DFT results

Hf₂ZrTl₆Ga₃ in #69; PBEsol; energy of formation 0.0 eV/atom
Ta₂Mo in #164, neutral C interstitial, Ta-rich environment, 36 atoms per supercell; PET-OMAD-S (machine-learned potential); defect formation energy -0.6 eV
(100)-oriented Cd₅S₃SeTe surface in #44, 6.4 Å thick; PBEsol; electron affinity 4.2 eV
spinel Ge₃N₄; PET-MAD-S 1.6 (machine-learned potential); shear modulus (Hill average) 169.8 GPa; Young's modulus (Hill average) 410.2 GPa; elastic constant C11 379.4 GPa; elastic constant C12 161.0 GPa; elastic constant C44 228.3 GPa; Poisson's ratio (Hill average) 0.208; vs experimental value: shear modulus 141 GPa (γ, spinel, nanoindentation)
(110)-oriented ScNbO₄ surface in #12, 7.4 Å thick; r²SCAN; ionization energy 7.3 eV
(010)-oriented ordered Mg₀.₂Cd₀.₈Se surface in #8, 6.4 Å thick; PBEsol; electron affinity 4.0 eV
CaSn₂S₅ in #59, atomically thin sheet, layer count 1; r2SCAN+D3(BJ); ionization energy 6.5 eV
Cu₂SnTe₃ in #8; HSE12s; density of states within about 0.4 eV of the Fermi level 0.054 states/eV per atom
B20 CoSi, Au on the Si site, on 1 of 16 sublattice sites; r²SCAN (remark: doubtful: the moment doesn't fit the electron count, so bands are partly filled on this k-mesh); net spin moment of the cell 4.029 μB; largest spin moment on one atom 0.545 μB
GaBN₂ in #156; HSE06; theoretical band gap 4.9 eV
Cd₄SiSe₆ in #9, In on the Si site, on 1 of 4 sublattice sites; r²SCAN; substitution energy 1.5 eV
ordered Rb₀.₂K₀.₈F in #12; MS0; theoretical band gap 6.7 eV